{"formula": "rutile germania", "case": "K at an interstitial site", "xc": "r2SCAN with HSE06 band edges + a hydrogenic model with r2SCAN's band mass", "remark": "a lower state may be missing; the host's gap may be too narrow", "charge-state transition level (+/0) referenced to the VBM [eV]": 3.73, "charge-state transition level (+/0) under the CBM [eV]": 0.02}